Simulation summary

crystal  symmetry  functional  remark  maximum zone-center phonon frequency (no LO-TO splitting) [cm^-1]
ordered W<sub>0.5</sub>Mo<sub>0.5</sub>SSe  Pm  PET-OMAD-S+D3(BJ) (machine-learned potential)  without LO-TO splitting  429
BaLaBi  Imm2  PET-OMAD-S (machine-learned potential)  without LO-TO splitting  101
ordered Ba<sub>3</sub>Si<sub>0.5</sub>Ge<sub>0.5</sub>I<sub>2</sub>  Fdd2  SevenNet-0 (machine-learned potential)  without LO-TO splitting  214
Zr<sub>3</sub>CN  R-3  PBEsol  without LO-TO splitting  574
K4PtPd  R-3m  PET-MAD-S 1.6 (machine-learned potential)  without LO-TO splitting  123
InAl2P2As  Imm2  PBEsol  without LO-TO splitting  429
iridium tungsten oxide (IrWO<sub>5</sub>)  Amm2  PET-OMat-S (machine-learned potential)  without LO-TO splitting  923
Ni<sub>2</sub>Cu<sub>3</sub>Al<sub>5</sub> intermetallic  P4/mmm  SevenNet-0 (machine-learned potential)  doubtful: it relaxed to a cell whose proportions differ from the given one's by over 8%; without LO-TO splitting  308
ordered Mg<sub>0.25</sub>Cd<sub>0.5</sub>Zn<sub>0.25</sub>S  Cm  PET-OMAD-S+D3(BJ) (machine-learned potential)  without LO-TO splitting  363
CuAl<sub>4</sub> intermetallic  C2/m  EAM (force field)  without LO-TO splitting  380
titanium tungsten nitride (TiWN)  P3m1  SevenNet-0 (machine-learned potential)  without LO-TO splitting  619
Ti3CrCN3  Cm  PET-OMat-S (machine-learned potential)  without LO-TO splitting  683
Fe<sub>2</sub>CoNi intermetallic  P4/mmm  PET-OMat-S (machine-learned potential)  without LO-TO splitting  253
Sn<sub>3</sub>SSe<sub>5</sub>  Cm  PET-OMAD-S+D3(BJ) (machine-learned potential)  without LO-TO splitting  279
zirconium molybdenum nitride (ZrMoN<sub>2</sub>)  P-6m2  PBEsol  without LO-TO splitting  543
orthorhombic PbK2PCl  Cmmm, no. 65  PBE  without LO-TO splitting  307